Computed values

Crystal; Symmetry; Case; Functional; Remark; Result
Y2ScAg3S6; P31m; -; DFT (PBEsol); -; "isotropic aggregate V_P 4.605 km s⁻¹; polycrystalline transverse sound velocity 2.040 km s⁻¹; Debye temperature (elastic) 246.3 K"
EuMg2Ge2; Fmmm; -; DFT (r2SCAN); -; magnetic moment 1.4 μB/atom
BeZn8Te9; Cm; two solute atoms near each other; r²SCAN+SOC; doubtful: it includes the strain energy of another functional's geometry; energy of the pair relative to the two isolated defects -0.004 eV
Sr2AgCu3As4; P-4m2; Ag(Cu)⁰ (4-fold site), 30-atom supercell, referenced to the pure elements; DFT (PBEsol); -; ΔE_f -0.1 eV
Pb2SeO4F2; C2/c; (110) face, t_film = 8.7 Å; DFT (PBEsol); -; IP 6.0 eV
GeSi5; P2/c; -; optB88-vdW; doubtful: it includes the strain energy of another functional's geometry; E_f 0.0 eV atom⁻¹
Sc2MoAl3; R-3m; neutral Mo-on-Sc antisite, 24-atom cell; DFT-LDA; -; density of electronic states g(E) within roughly 0.4 eV on either side of the Fermi level 0.731 states/eV per atom
ZrI2Cl; Amm2; -; rVV10; -; bulk elastic modulus 15 GPa
Hf2Nb2In; I4/mmm; Mg(In), 1 of 5 replaced; DFT (r2SCAN); -; substitutional energy 0.7 eV
RbIn4I5; I4/m; -; HISS; -; "theoretical smallest direct gap 2.519 eV; harmonic mean of the directional hole effective masses 0.508 m0"
Ca2Pt4ZnSn3; P-4m2; V(Ca)⁰, periodic cell with 30 atoms; BEEF-vdW; -; density of electronic states g(E) within roughly 0.4 eV on either side of the Fermi level 0.516 states/eV per atom
Pd5GaP; P4/mmm; In substituting for Ga, 1 in 4; DFT (PBEsol); -; density of electronic states g(E) within roughly 0.4 eV on either side of the Fermi level 0.186 states/eV per atom